First-principles data

- VPtTe4 in P2/m, No. 10, biaxially strained by +1.5% in the (100) plane: PBE+D3(BJ) longest Te bond length in the first coordination shell 2.744 Å, strain along the (100) plane normal -1.714 %